Simulation summary

Formula  Space group  Case  Method  Remark  Result
CdBr$_3$  C2, no. 5  -  PBEsol+SOC  doubtful: it includes the strain energy of another functional's geometry  formation energy per atom -0.8 eV per atom
GaAl$_3$N$_2$Sb$_2$  P3m1, no. 156  -  PBEsol  doubtful: it relaxed to a cell whose proportions differ from the given one's by over 8%  theoretical bandgap 0.0 eV
B7N5Sb2  I-4m2  -  r2SCAN  -  volume 9 Å^3/atom
CaPtAuIn  R3m, no. 160  -  HSE06  doubtful: it includes the strain energy of another functional's geometry  formation energy per atom -0.7 eV per atom
HfPd$_2$P$_2$  P-3m1, no. 164  -  r2SCAN  -  density of electronic states g(E) within roughly 0.2 eV on either side of the Fermi level 0.596 states/eV per atom; direction-averaged Drude plasma frequency 5.885 eV; ω$_p$ (basal plane) 5.774 eV; Drude plasma energy ħω_p along the c axis 6.102 eV; directionally averaged resistivity–mean free path product 8.930 10⁻¹⁶ Ω m²; basal-plane ρλ 9.226 10⁻¹⁶ Ω m²
Pb$_7$S$_5$Se$_2$  R-3m, no. 166  -  LDA  -  volume 25 Å^3/atom
BaSr$_2$CaSe$_4$  P2/m, no. 10  -3% strain along [100], no Poisson relaxation  mBEEF  -  energy difference ΔE with respect to the unstrained lattice 7.789 meV atom⁻¹; uniaxial normal stress (compression negative) -2.549 GPa
CoAsTe  Pmn2$_1$, no. 31  -  LDA  -  formation energy per atom -0.3 eV per atom
CaOs$_2$As$_2$  I4/mmm, no. 139  -  RPA@r2SCAN  -  formation energy per atom -0.3 eV per atom
NiZrO3  R-3  +1.5% biaxial strain in the (10-10) plane, other dimensions held  PBEsol  -  softest optical mode frequency at q = 0 (negative if unstable) 157.8 1/cm
CaBeGe  F-43m, no. 216  -  LDA  -  directionally averaged hole effective mass (harmonic mean) 0.357 m_e
AlSe  P63/mmc  -  rev-vdW-DF2  -  density of electronic states g(E) within roughly 0.2 eV on either side of the Fermi level 0.334 states/eV per atom; average v$_F$ 7.095 10⁵ m/s; energy difference ΔE with respect to the R3m phase 289.8 meV atom⁻¹
HgIn2Se2Te2  C2  -  HSE06  -  volume 33 Å^3/atom
MoIrAl  Imma  -  r2SCAN  -  formation energy per atom -0.4 eV per atom
Ba$_2$Cd$_6$BiSb  Amm2, no. 38  -  PBEsol  -  density of electronic states g(E) within roughly 0.2 eV on either side of the Fermi level 0.227 states/eV per atom; G$_{VRH}$ 18.25 GPa; polycrystalline Young's modulus (Hill) 47.82 GPa; Hill-averaged Poisson ratio 0.310; longitudinal sound velocity v$_l$ (polycrystalline) 2.984 km s⁻¹; transverse acoustic velocity v$_T$ in polycrystalline form 1.566 km s⁻¹
In$_4$S$_4$TeSe  Imm2, no. 44  sheared by +4.5% between the [010] and [001] axes  LDA  -  energy difference ΔE with respect to the unstrained lattice 2.562 meV atom⁻¹; shearing stress 0.624 GPa